DFT results

[r²SCAN] I4NbS2Se2Ta, freestanding sheet: EA = 3.66 eV
[PBEsol] Pt4GeSi in C2/m, neutral Pt-on-Ge antisite, 24-atom cell: average outward relaxation of the first-neighbor shell around the defect = 0.069 Å, maximum change in position of a host atom = 0.318 Å
[MACE-MPA-0 (machine-learned potential)] Ir, neutral O interstitial defect (O(i)), 27 atoms per supercell, pure elements as reference: E_f = 3.77 eV
[PET-OMat-S (machine-learned potential)] CdCl6PbSn in P312: polycrystalline shear wave velocity = 1.552 km/s, Debye temperature from elastic constants = 168.2 K
[AM05] NiCuAl in Imm2, neutral Al vacancy, 27-atom cell, from the pure elements (remark: doubtful: it includes the strain energy of another functional's geometry): E_f = 2.98 eV
[r²SCAN] GaN8ScY6 in C2/m, neutral Sc-on-Y antisite (ScY) (site 1 of 3), supercell size: 32 atoms: average outward relaxation of the first-neighbor shell around the defect = -0.087 Å, maximum change in position of a host atom = 0.459 Å
[PBE] AlCu, (110)-oriented film, thickness ≈ 8 Å (remark: doubtful): electronic DOS in a window of about ±0.2 eV centered on the Fermi energy = 0.411 states/eV per atom
[PBE0@PBE] O2Si in Pna2_1: theoretical band gap = 8.21 eV [expt.: O2Si (phase not stated): band gap 9.0 eV (indirect)]
[PBEsol] As3Ga4Sb in Amm2, neutral vacancy on the As sublattice (VAs) (site 1 of 2), supercell size: 32 atoms: average outward relaxation of the first-neighbor shell around the defect = -0.205 Å, maximum change in position of a host atom = 1.050 Å
[PBEsol] GePd4Si3 in Pm: density ρ = 8.137 g/cm³, average nearest-neighbor distance ⟨dNN⟩ = 2.440 Å, cell parameter a = 5.591 Å, lattice constant b = 3.477 Å, cell parameter along the c axis = 6.115 Å, conventional unit cell angle β = 90.04 degrees
[rev-vdW-DF2] matlockite-type BrFPb, freestanding sheet, 1-layer: theoretical band gap = 2.98 eV
[LDA] α-Sn: Poisson's ratio (Hill) = 0.249, polycrystalline longitudinal elastic wave velocity vl = 3.712 km/s, polycrystalline shear wave velocity = 2.146 km/s, Debye temperature from elastic constants = 221.2 K [expt.: Debye temperature 210 K (gray, calorimetric, low-temperature limit); Sn (I41/amd): Poisson's ratio 0.34 (polycrystal, rolled), longitudinal speed of sound 3300 m/s, or 3.3 km/s (293 K), transverse speed of sound 1.594 km/s (293 K)]
[PBEsol] AsNb2P (010) surface in Imm2, 5.1 Å thin film: work function Φ = 4.46 eV
[PBE] SnGe in P3m1, P substituting for Ge (site 1 of 3), 1 in 12: electronic DOS in a window of about ±0.4 eV centered on the Fermi energy = 0.195 states/eV per atom
[HSE06@PBE] ZnGeO3 in R32: theoretical band gap = 3.16 eV
[PET-MAD-S 1.6+D3(BJ) (machine-learned potential)] CdZnSSe in P3m1, neutral S vacancy, 36-atom cell, from the pure elements: E_f = 3.59 eV